Computed values

MgTiNi2Sb2 [No. 122] by r2SCAN meta-GGA → Ti quadrupolar coupling constant CQ (absolute value) 1.77 MHz, frequency of the uppermost Ti NQR line 0.380 MHz, EFG tensor eigenvalue Vzz for Ni 2.90 ×10²¹ V/m², quadrupole asymmetry parameter for nickel 0.65, Ni quadrupolar coupling constant CQ (absolute value) 11.3 MHz, frequency of the uppermost Ni NQR line 6.06 MHz
Y3Mg2Pt3 [No. 193] by r2SCAN meta-GGA → average Y Bader charge 1.61 e, average Mg Bader charge 1.51 e, average Pt Bader charge -2.62 e
Rh5Ge7 [No. 107] by r2SCAN meta-GGA → unscreened Drude plasma energy 2.71 eV, smallest principal Drude plasma energy ħω_p 2.61 eV, lowest plasmon excitation energy 19.55 eV, solar absorptance αs (opaque) 46 %, visible transmittance T_vis at a film thickness of 10 nm 20 %, spectral width of the indefinite-permittivity range 0.00 eV
HfTiMoRh [No. 99] by r2SCAN meta-GGA → imaginary dielectric function ε2 (interband only) at 0.5 eV 81, imaginary dielectric function ε2 (interband only) at 0.75 eV 65, imaginary dielectric function ε2 (interband only) at 1 eV 51, imaginary dielectric function ε2 (interband only) at 1.25 eV 36, imaginary dielectric function ε2 (interband only) at 1.5 eV 29, imaginary dielectric function ε2 (interband only) at 2 eV 24
TmPdGe [No. 44] by r2SCAN meta-GGA → elastic tensor component C11 207 GPa, elastic tensor component C12 57.8 GPa, elastic tensor component C13 118 GPa, elastic tensor component C22 160 GPa, elastic tensor component C23 70.6 GPa, elastic tensor component C33 203 GPa
(NH3OH)3PO4 [No. 161] by HSE06 hybrid DFT → calculated direct gap Eg^dir 7.25 eV, calculated band gap in the presence of spin-orbit coupling 7.16 eV
CeFeSiN [P4/nmm] by r2SCAN meta-GGA → Ce 5d partial density of states at the Fermi level per eV per Ce atom 0.29, Ce 4f partial density of states at the Fermi level per eV per Ce atom 1.96, Fe 3d partial density of states at the Fermi level per eV per Fe atom 0.35, Si 3p partial density of states at the Fermi level per eV per Si atom 0.17, N 2p partial density of states at the Fermi level per eV per N atom 0.036
Sc2Co5B4 [No. 69] by r2SCAN meta-GGA → Co–B nearest-neighbor distance 1.94 Å, Sc–B nearest-neighbor distance 2.71 Å
CsC2N5 [No. 15] by r2SCAN meta-GGA → average volume per atom 17 Å³/atom
ScAu3 [No. 139] by r2SCAN meta-GGA → ρλ figure of merit along the worst transport axis 16.3 ×10⁻¹⁶ Ω m²
La2ZnHfO6 [No. 148] by r2SCAN meta-GGA → calculated Eg^dir (with SOC) 4.41 eV
Ba5Pt2O9 [No. 150] by r2SCAN meta-GGA → mean Bader atomic volume of barium 23.8 Å3, mean Bader atomic volume of platinum 12.3 Å3, mean Bader atomic volume of oxygen 13.8 Å3